r²SCAN gives Cu on Ti's site in amorphous Ti42Si8N50 (mean over sites) (remark: not checked against measurements; a learned potential made the glass; some hops differ from the host atom's; sites were chosen for an easy hop of the host's atom) a binding energy to a neighbouring Ti vacancy (positive if they attract) of 0.15 eV.
PBEsol on r²SCAN geometries predicts that substitutional Sn on the Ti site in amorphous Ti<sub>42</sub>C<sub>17</sub>N<sub>41</sub> (sample mean, one value per site) (remark: not checked against measurements; a learned potential made the glass; some hops differ from the host atom's; sites were chosen for an easy hop of the host's atom) has a binding energy to a neighbouring Ti vacancy (positive if they attract) of 0.39 eV.